{"compound": "Li3AgI4", "space_group": "I-42m", "method": "LDA", "hole mass (harmonic mean over directions) [m_e]": 0.732}
{"compound": "KBeP", "space_group": "P-6m2", "method": "GGA-PBEsol", "remark": "doubtful", "hole mass (harmonic mean over directions) [m_e]": 0.450}
{"compound": "TaPtAl", "space_group": "F-43m", "method": "r²SCAN", "remark": "doubtful", "hole mass (harmonic mean over directions) [m_e]": 0.254}
{"compound": "CaMg2NAs", "space_group": "P4/mmm", "method": "mTASK", "hole mass (harmonic mean over directions) [m_e]": 0.282, "median energy of the optical transitions [eV]": 5.512}